Task: estimate the LAK on r2SCAN geometries result for an O atom (bonded to 2 In and 1 Ga; 3.28 Å from the defect) at an O vacancy holding one H (charge -1; as H on metal; the missing O was bonded to 2 In and 2 Zn; nearest metals Ga at 1.6 Å, In at 1.6 Å, Zn at 2.1 Å, Ga at 3.2 Å and Zn at 3.4 Å) in amorphous In-Ga-Zn oxide (In:Ga:Zn = 3:1:1) (remark: such values missed their lab check; a learned potential made the glass; it may ionize in a larger cell; metals trap two of the electrons, and in HSE06 such forms are almost never as stable as charge +1).
Answer: NQCC C_Q for ¹⁷O 2.07 MHz

Q: What does r2SCAN+rVV10 give for the etch step (*N)3Si(NH2) + H2O(g) → (*N)2Si(NH2)(OH) + *NH (H2O breaking the Si-N back bond) on amorphous Si3N4 with 4.3 NH2 and 4.3 NH per nm² (at the Si that starts bonded to N at 1.72, N at 1.75, N at 1.77 and N at 1.77 Å, whose 1.77 Å bond breaks, 1.16 nm² cell) (remark: its edge-sharing tetrahedra may be unusually reactive; one patch of a glass that a learned potential made; one site of one small amorphous model; the surface is metastable, as it has a lower form)?
A: The newly formed Si–O bond distance in the product state is 1.64 angstrom and the newly formed N–H bond distance in the product state is 1.02 angstrom.

Task: estimate the r2SCAN on HSE06 geometries result for a Fe_i center in diamond cubic Si in Fd-3m, cubic (charge +1, spin 3/2, about C3v symmetry, nucleus: Si with 4 Si at 2.35 to 2.42 Å and 1 Fe at 2.43 Å, 2.43 Å from the atom with the most spin, mean of 3 alike) (remark: the isotropic part lacks core polarization).
Answer: ²⁹Si a_iso -4.74 MHz and axial component b of the ²⁹Si hyperfine tensor (A∥ = a + 2b) 1.64 MHz

Task: estimate the DD-PBE0 result for an O vacancy in amorphous In-Ga-Zn oxide (In:Ga:Zn = 1:3:6) (154-atom sample no. 5, Fermi level at the conduction band minimum, against ½O2) (remark: a learned potential made the glass; not checked against measurements).
Answer: E_f at the most stable site (q = +2) 3.51 eV and E_f at the most stable site (q = 0) 2.52 eV

Task: estimate the RPBE//rev-vdW-DF2 result for the dissociation of CH3N* into CH3* and N* on the Si-terminated HfSi(210) surface (lattice parameters b < c < a).
Answer: energy barrier for the surface reaction from the adsorbed initial state 1.73 eV

Q: What does r2SCAN (VASP) give for Zn on Ga's site at the coherent twin boundary on (111) in GaP in F-43m (a rotation twin, charge -1)?
A: The Bader charge of Zn at the site nearest the fault plane is 0.6 e, the closest zinc–phosphorus contact at the position nearest the plane of the fault is 2.353 angstrom, the off-center displacement of Zn at the site closest to the fault plane is 0.01 angstrom, the Bader charge of Zn far from the fault is 0.6 e, the shortest Zn–P bond length far from the fault is 2.350 angstrom and the Zn off-site displacement (far from the fault plane) is 0.02 angstrom.

Task: estimate the r2SCAN ΔSCF on r2SCAN+rVV10 geometries result for a C atom (in CH3; bonded to 3 H, and to 2 Rh of the surface) of reacted GaMe3 (split into CH3Ga (on Rh) and 2 × CH3 (on Rh)) on bare Rh(111) (coverage 1.01 per nm²) (remark: its lab check passed, but had no case like this; other products may be lower).
Answer: C 1s core-level binding energy relative to EF (calibrated against one experimental peak) 283.79 eV

Q: What does r2SCAN+rVV10 give for the reaction O-BCl2* + H2O + H2O → O-BCl(OH)* + HCl + H2O (co-reactant's ligand exchange; following O-H* + BCl3 → O-BCl2* + HCl; the grafted B is bonded to one O of the surface) on α-cristobalite SiO2(101) with 4.9 single silanols per nm² (1.63 nm² cell)?
A: The ΔZPE‡ (transition state minus adsorbed state) is -0.05 eV, the ΔE_ZPE of the TS with respect to the separated reactants is 0.18 eV, the zero-point correction to the co-adsorption energy of both molecules before reaction is 0.22 eV and the ΔZPE of reaction (separated reactants → separated products) is -0.01 eV.

Task: estimate the r2SCAN with a full core hole result for an O atom (neighbours In at 2.03 Å (which has 4 O), In at 2.15 Å (5 O), In at 2.36 Å (6 O); 1.37 Å from the defect) at an O vacancy (charge +2; the missing O was bonded to 3 In; nearest metals In at 2.1 Å, In at 2.3 Å, In at 2.5 Å, In at 2.9 Å and In at 3.4 Å) in amorphous In-Ga-Zn oxide (In:Ga:Zn = 10:1:1) (1 eV broadening, energy scale calibrated to ZnO's measured peak) (remark: such values missed their lab check; a learned potential made the glass).
Answer: leading-edge position of the O K-edge XAS at σ_abs = 0.25 Mb 530.66 eV, O K-edge XAS intensity-weighted average energy (IWAE, 528–548 eV) 538.09 eV, energy of the 1st of 3 peaks in the oxygen K-edge X-ray absorption spectrum 532.7 eV, energy of the 2nd of 3 peaks in the O K-edge XANES 536.3 eV and position of the 3rd of 3 oxygen K-edge X-ray absorption peaks 546.5 eV

Q: What does scalar-relativistic r2SCAN give for an isolated system of one neutral cesium atom and one neutral platinum atom (putative electronic ground state)?
A: The HOMO level at 0.9 Å separation is -2.73 eV, the HOMO level at 1 Å separation is -2.64 eV, the HOMO level at 1.1 Å separation is -2.71 eV, the HOMO level at 1.2 Å separation is -2.85 eV, the HOMO level at 1.3 Å separation is -3.00 eV and the HOMO level at 1.4 Å separation is -3.13 eV.

Q: What does ωB97M-V/SMD//B3LYP-D4 with no outer waters give for the aqueous conversion of [Pb(C2H4NO2)(H2O)3]⁺ (roughly square pyramidal, singlet, ligand bound by 1 amine N and 1 carboxyl O) to [Pb(C2H4NO2)(H2O)2]⁺ (seesaw, singlet, ligand bound by 1 amine N and 1 carboxyl O) (balanced by liquid water; ligand, in any protonation state: glycinate) (remark: not checked against measurements)?
A: The standard ΔG at 25 °C is -7.5 kJ/mol.

Task: estimate the LDA on r2SCAN+rVV10 geometries result for an unsupported (110) nanosheet comprising 6 cationic layers of t-HfO2 (P42/nmc) (top and bottom surfaces each with 2 H2O added per 26 Å², Miller indices of the 3.6 × 3.6 × 5.2 Å cell) (remark: the same calculation in r2SCAN+rVV10 missed its lab check; it may have no barrier to the lower form; the bare film was held to its symmetry; only metastable).
Answer: adsorption energy per H2O relative to the bare film (negative if favorable) -2.378 eV

Q: What does rev-vdW-DF2 give for adsorbed SiIOH on silicon-terminated MoSi2(10-11) (hexagonal polymorph)?
A: The d_min(O–Si), adsorbate O to surface Si is 1.85 angstrom, the d_min(Si–Mo), adsorbate Si to surface Mo is 2.52 angstrom, the d_min(Si_ads-Si_surf) is 2.73 angstrom, the internal O-H bond length of the adsorbate is 0.98 angstrom, the internal O-Si bond length of the adsorbate is 1.88 angstrom and the internal Si-I bond length of the adsorbate is 2.50 angstrom.

Q: What does B2GP-PLYP-D3(BJ)//ωB97X-D3(BJ) give for the gas-phase ion-pair formation e⁻ + RhH(CO)3 → RhH(CO)2⁻ + CO⁺ + e⁻ (remark: not checked against measurements)?
A: The thermodynamic threshold energy at 0 K is 14.22 eV.

Q: What does optB88-vdW//rev-vdW-DF2 give for HF* → F* + H* on F-precovered Ir(111) (13.6 F atoms/nm²) (slab area 1.03 × 10⁻¹⁴ cm² per cell) (remark: the same calculation in rev-vdW-DF2 missed its lab check on clean surfaces' barriers; only an estimate, as no saddle converged; a reactant or product has no intact minimum)?
A: The reverse activation barrier from the separately adsorbed products is 1.05 eV, the saddle-point energy with respect to the gaseous reactant is 0.92 eV and the transition-state energy relative to that on the clean surface, both referenced to the gas phase is 0.58 eV.

Task: estimate the r2SCAN result for an O vacancy with added NH near the a-HfO2/a-In2O3 interface (at a depth of 0.6 Å in amorphous In2O3 from interface 1) (remark: one site in one model; a metastable level in HSE06; the glass itself may hold the carrier; the passivant doesn't stay bonded at the defect; includes a wider rearrangement of the stack; the same calculation in HSE06 missed its lab check).
Answer: thermodynamic transition level ε(+4/+3) relative to the valence band maximum of amorphous In2O3 0.79 eV and thermodynamic transition level ε(+3/+2) relative to the valence band maximum of amorphous In2O3 0.32 eV

Task: estimate the LAK on r2SCAN geometries result for an O atom (bonded to 3 Ga; 3.73 Å from the defect) at an O vacancy (charge +2; the missing O was bonded to 3 Ga; nearest metals Ga at 2.0 Å, Ga at 2.1 Å, Ga at 2.7 Å, Ga at 3.0 Å and Ga at 3.0 Å) in amorphous Ga2O3 (remark: such values missed their lab check; a learned potential made the glass).
Answer: NQCC C_Q for ¹⁷O -5.19 MHz

Q: What does PBEsol on HSE06 geometries give for interstitial Na (charge +1; 2.9 Å into the amorphous SiO2 from the interface; nearest its centre are Na at 0.0 Å, O at 2.4 Å and O at 2.5 Å) in a stack of SiO2/Si3N4 stack (remark: atoms' shifts narrowly missed their lab check; one small model of the interface)?
A: The initial-state O 1s XPS shift produced by the defect at a single atomic site 2.4 Å from its center is 1.13 eV, the initial-state O 1s XPS shift produced by the defect at a single atomic site 2.5 Å from its center is 1.05 eV, the defect-induced chemical shift of the oxygen 1s binding energy (initial state, one atom, lower-valued of 2 environments at 2.6 Å from the defect centre) is 1.04 eV, the change in O 1s binding energy on introducing the defect (initial-state model, single atom, higher in value of 2 kinds of site 2.6 Å from the defect centre) is 1.10 eV, the defect-induced initial-state O 1s binding-energy shift averaged over 2 atoms 2.7 Å from the defect center is 0.93 eV and the initial-state O 1s XPS shift produced by the defect at a single atomic site 3.0 Å from its center is 0.91 eV.

Task: estimate the r2SCAN result for the superlattice intrinsic stacking fault on (1 1 1) with displacement vector 1/3[-1 -1 2] in L12 Al3Li.
Answer: excess volume per area, ΔV/A 0.02 angstrom, shortest lithium-lithium distance 4.00 angstrom, nearest-neighbour Li–Al spacing (minimum) 2.83 angstrom and shortest aluminum-aluminum distance 2.81 angstrom

Task: estimate the a mean-field microkinetic model on rev-vdW-DF2 (worse than guessing on published processes) result for thermal ALD of TaSi2 on Si-terminated TaSi2(10-12) using Ta((CH3)3CN)(N(CH3)2)3 followed by SiH3N(CH3)2 (doses: 10 Pa for 2 s then 100 Pa for 10 s, with 5 s purges) (remark: this model missed its lab check; growth from the precursor alone may be false; the model has no sink for the precursor's carbon, so any that stays limits growth; saturation is unsure, as dense layers rebuild the surface; no growth of TaSi2, with solid Si3N4 favoured; that may be false, as this functional puts deposition too far uphill).
Answer: net growth per cycle of silicon at a deposition temperature of 100 °C 0.00 atoms/nm², net growth per cycle of tantalum at a deposition temperature of 100 °C 0.00 atoms/nm², net growth per cycle of silicon at a deposition temperature of 200 °C 0.00 atoms/nm² and net growth per cycle of tantalum at a deposition temperature of 200 °C 0.00 atoms/nm²

Task: estimate the r2SCAN+rVV10 result for non-polar orthorhombic (Pbcn) HfO2 with Ti on 3.12% of the cation sites (stress-free, one quasi-random Hf31TiO64 cell).
Answer: volume/cation 36.23 Å3

Q: What does rev-vdW-DF2 give for HgBr2 in the solid state (molecular crystal, space group Cmc21, 2 formula units per primitive cell)?
A: The average Hg–Br bond length is 2.539 angstrom, the closest approach of bromine atoms in different molecules is 3.66 angstrom and the shortest non-bonded Hg...Br distance between molecules is 3.16 angstrom.

Task: estimate the LC-ωPBE-D3(BJ)/SMD//B3LYP-D4 result for the aqueous reaction between HF and Si(OH)3-H that breaks the Si–H bond (with 3 extra explicit water molecules and 1 M etchant, via an associative route) (remark: this method missed its lab check).
Answer: Gibbs energy of activation at 25 °C taken as the largest increase from the reactants or any preceding minimum 75.8 kJ/mol and log10 k (Eyring, per bond, k in s⁻¹, 25 °C, 1 M etchant) -0.5

Task: estimate the CCSD(T)//ωB97X-D3(BJ) result for the gas-phase reaction of Rh(CH2CHCH2)(CO)2 with H2 giving the oxidative-addition product RhH2(CH2CHCH2)(CO)2 (remark: the same calculation in ωB97M-V missed its lab check on activation energies; its basis overbinds saddles with such heavy atoms, so the barrier is probably too low).
Answer: singlet TS enthalpy at 298 K with respect to the isolated reactants (step 1 of 2) 36.3 kJ/mol

Q: What does r2SCAN+rVV10 give for a single Mo atom adsorbed on a pseudomorphic Zn bilayer on Cu(111) (remark: functionals disagree on its spin; the added element's arrangement is assumed)?
A: The shortest distance to an Zn atom at the transition state of the lowest-barrier hop is 2.65 angstrom, the height h at the TS of the most favorable hop, above the top atom of the clean surface is 1.99 angstrom, the Bader charge at the transition state for the most favourable hop is 0.32 e and the absolute Hirshfeld spin moment of the adatom at the saddle point of the easiest hop is 4.39 Bohr magnetons.

Task: estimate the BEEF-vdW on rev-vdW-DF2 geometries result for an ordered monolayer of the carboxylic acid C5H10O2 (R-COOH → RCOO* + H*, R = butyl, H* on a surface anion) on bare (-111)-oriented monoclinic ZrO2 surface (grafting density 2.25 molecules/nm², 1 per simulation cell) (remark: this kind of calculation missed its lab check; such changes were mostly too negative).
Answer: surface-dipole contribution to the work function change on coating (vacuum-level step, no band bending) -1.30 eV

Q: What does detailed balance with unit sticking on r2SCAN+rVV10//rev-vdW-DF2 give for SiCl4* on Si-terminated C54-TiSi2(111) (remark: the same calculation in rev-vdW-DF2 missed its lab check on binding energies)?
A: The log10 of the thermal desorption rate constant k_des in s⁻¹ at 200 °C is 12.2, the log10 of the thermal desorption rate constant k_des in s⁻¹ at 300 °C is 12.7 and the log10 of the thermal desorption rate constant k_des in s⁻¹ at 400 °C is 13.0.

Q: What does r2SCAN with a full core hole give for an O atom (neighbours Ga at 1.81 Å (which has 4 O), Ga at 1.85 Å (4 O), Zn at 2.13 Å (4 O), In at 2.35 Å (6 O); 3.1 Å from the defect) at an O vacancy (charge +2; the missing O was bonded to 1 In, 1 Ga and 2 Zn; nearest metals Zn at 2.3 Å, Zn at 2.3 Å, Ga at 2.9 Å, Ga at 3.2 Å and In at 3.7 Å) in amorphous In-Ga-Zn-O (In:Ga:Zn = 4:2:3) (spectrum broadened by 1 eV, photon energies calibrated using the experimental ZnO peak) (remark: not checked against measurements; a learned potential made the glass; includes a lasting rearrangement of the glass)?
A: The O K-edge absorption intensity at the top of peak 1 of 2 (as a cross section) is 1.31 Mb and the O K-edge XANES peak height (absolute cross section, 2nd of 2 peaks) is 0.54 Mb.

Task: estimate the PBE0-D3(BJ)/SMD//B3LYP-D4 result for F⁻-induced Si–O scission of Si(NH2)3-OSiH3 (SiON cluster model) in water (with 3 extra explicit water molecules and 1 M etchant, via an associative route) (remark: this method missed its lab check).
Answer: Gibbs energy of activation at 25 °C taken as the largest increase from the reactants or any preceding minimum 69.2 kJ/mol and log10 k (Eyring, per bond, k in s⁻¹, 25 °C, 1 M etchant) 0.7

Q: What does HISS give for the oxygen vacancy with added hydrogen near the interface between HfO2 and (001) silicon (0.3 Å into the amorphous HfO2 from interface 1, the upper (001) face of Si against HfO2) (remark: one site in one model; shallow levels aren't counted; the passivant doesn't stay bonded at the defect; includes a wider rearrangement of the stack; its depth differs with its charge)?
A: The q(EF = E_VBM), Si is 3 e and the stable charge state at the Si CBM is -1 e.

Task: estimate the r2SCAN result for oxygen-vacancy–chlorine complex near the interface of an amorphous HfO2 film on amorphous In3GaZn2O8 (at a depth of 0.1 Å in amorphous HfO2 from interface 1) (remark: one site in one model; shallow levels aren't counted).
Answer: charge state stable throughout the band gap of amorphous In3GaZn2O8 1 e

Q: What does PBEsol ΔSCF on r2SCAN+rVV10 geometries give for a C atom (in C5H2F5O2; bonded to 3 F and C) of reacted hexafluoroacetylacetone (enol) (split into C5H2F5O2 (on Ti) and F (on Ti)) on bare TiN(100) (coverage 0.86 per nm²) (remark: not checked against measurements; other products may be lower)?
A: The core-level C 1s binding-energy shift (relative to C bonded to 3 F and C in gaseous Hhfac, 1.32, 1.34, 1.35 and 1.54 Å from its heavy neighbours, after adding the adsorbate-free surface's work function) is -3.74 eV.